At the PBEsol on r²SCAN+rVV10 geometries level, a wurtzite Al<sub>0.67</sub>Sc<sub>0.33</sub>N(0001) thin-film capacitor with its top and bottom Mo(110) electrodes shorted together (8 cation planes thick, ordered alloy with zigzag chains of the rarer cation, bcc Mo strained to fit the film, abrupt single-domain model, with W in place of the metal of the electrode's first plane at its top interface, polarized away from the top interface) (remark: not checked against measurements) shows a shift of the top interface's electron barrier from the unmodified interface's of -0.04 eV.